{"formula": "N,N'-dimethylacetamidinate adlayer on the (0001) surface of ruthenium", "case": "1.02 nm² cell, Me-amd: N,N'-dimethylacetamidinate", "xc": "optB88-vdW//rev-vdW-DF2", "remark": "not checked against measurements", "average formation energy ΔE_form per adsorbed species at 1.0 adsorbates/nm², with gaseous CH4, NH3 and H2 as references [eV]": 2.47, "average formation energy ΔE_form per adsorbed species at 2.0 adsorbates/nm², with gaseous CH4, NH3 and H2 as references [eV]": 2.60, "average formation energy ΔE_form per adsorbed species at 2.9 adsorbates/nm², with gaseous CH4, NH3 and H2 as references [eV]": 2.69, "average formation energy ΔE_form per adsorbed species at 3.9 adsorbates/nm², with gaseous CH4, NH3 and H2 as references [eV]": 2.92}